| Compound | Symmetry | Method | Mean atomic volume [Å^3/atom] |
|---|---|---|---|
| tetragonal La2Rh4PdSb3 | P-4m2, No. 115 | r2SCAN meta-GGA | 21.0 |
| orthorhombic ordered Hf0.5Zr0.5Au3 | Pmm2, No. 25 | r2SCAN meta-GGA | 18.1 |
| Nb2PtAl3 | P63/mmc | r2SCAN meta-GGA | 15.6 |
| orthorhombic CrVO2Br2 | Pmm2, No. 25 | r²SCAN+U+rVV10 | 17.7 |